First-principles data

TiNbAs (P4/nmm) was studied in DFT (PBEsol), where its density of states N(E) averaged over approximately E_F ± 0.2 eV equals 0.704 states/eV per atom, its Voigt–Reuss–Hill shear modulus equals 78.63 GPa, its Young's modulus E in the Hill approximation equals 203.2 GPa, its elastic stiffness c11 equals 263.4 GPa, its elastic stiffness c12 equals 90.69 GPa and its elastic stiffness c13 equals 118.8 GPa.
cubic ZrCuF6 (Fm-3m) was studied in DFT-LDA (remark: doubtful: the average over energy may be far from the value at the Fermi level itself, and can even change the other way), where its density of states N(E) averaged over approximately E_F ± 0.2 eV equals 0.495 states/eV per atom.